Sr2FeAuO6 (space group C2/m, #12) by r2SCAN+U => E_f -1.8 eV atom⁻¹
Cs12Ag6F19 (space group P-1, #2) by r2SCAN => E_f -2.3 eV atom⁻¹
K2H4Si3B2O12 (space group Fdd2, #43) by r2SCAN+rVV10 => E_f -2.4 eV atom⁻¹
trigonal Cs3Bi2Br9 by PBE => E_f -1.3 eV atom⁻¹